## slab model of the monoclinic HfO2 (-111) surface (P21/c, free-standing, 5 cation layers), bare 2×1 slab
one-shot HSE06 on r²SCAN+rVV10 orbitals and geometries results
remark: not checked against measurements
surface energy (mean of both faces): 1.1 J/m²
energy relative to the bulk monoclinic (P21/c) phase: 307.5 meV per cation

## a free-standing (101) film of 7 cation layers cut from non-polar orthorhombic (Pbcn) ZrO2, indexed on a 5.0 × 5.6 × 5.2 Å cell, bare
PBEsol on r²SCAN+rVV10 geometries results
remark: not checked against measurements; the Pbcn crystal isn't quite a minimum
surface energy (mean of both faces): 1.4 J/m²
energy relative to the bulk monoclinic (P21/c) phase: 666.8 meV per cation
magnitude of the difference between its faces' vacuum levels: 0.55 eV